First-principles data

PBEsol gives Ge_Si in Co7Si in Fm-3m (1 in 4) a density of states within about 0.4 eV of the Fermi level of 1.368 states/eV per atom, a spin polarisation near the Fermi level of -42.27 %, a net spin moment of the cell of 36.72 μB and a largest spin moment on one atom of 1.549 μB.

LDA predicts that a neutral N vacancy in Y6Al2N in Fm-3m (36-atom cell, from the pure elements) (remark: doubtful: it includes the strain energy of another functional's geometry) has a formation energy of 4.84 eV.

r2SCAN gives Br_S (6-fold site) in La3NOS2 in C2/m (1 in 8) a substitution energy of 1.04 eV.

r2SCAN+rVV10 gives Ge2Bi3SbSe8 in Pm a mean electron effective mass of 0.70 electron masses.

PET-OMat-S (machine-learned potential) predicts that AlZn4La5 in P4/mmm has an elastic constant C44 of 33.82 GPa, a Poisson's ratio (Hill average) of 0.297, a longitudinal speed of sound in a polycrystal of 3.454 km/s, a transverse speed of sound in a polycrystal of 1.855 km/s and an elastic Debye temperature of 206.2 K.

TASK gives S_Se (next to 1 Hg and 3 Zn) in Zn3HgSe3Te in Pm (16.7% S) a calculated widest gap near the Fermi level of 1.238 eV and a calculated gap between filled and empty levels of 1.238 eV.

PBEsol gives Cd3Mg2S2Se3 in Cm a transverse speed of sound in a polycrystal of 1.913 km/s and an elastic Debye temperature of 217.0 K.

HSE06 predicts that PtMoTiTa in I4/mmm has a density of states within about 0.4 eV of the Fermi level of 0.503 states/eV per atom and an energy of mixing from Ti2MoPt and Ta2MoPt in the P4/mmm structure of -26.71 meV/atom.

LDA predicts that WTa2S5Se in Cm has a density of states within about 0.2 eV of the Fermi level of 0.573 states/eV per atom.

r2SCAN+SOC gives Sr4Pd4Au4As4BiSb3 in I4mm (remark: doubtful: it includes the strain energy of another functional's geometry) a formation energy of -0.68 eV per atom.

optB88-vdW predicts that the (110) surface of Mg3Ir2Ag in P4/mmm (11.2 Å film) (remark: doubtful) has a density of states within about 0.2 eV of the Fermi level of 0.436 states/eV per atom.

PET-OMAD-S (machine-learned potential) gives Au substituting for Pd (site 1 of 4) in LaHf2Pd9 in P4/mmm (1 in 18) a substitution energy of 0.57 eV.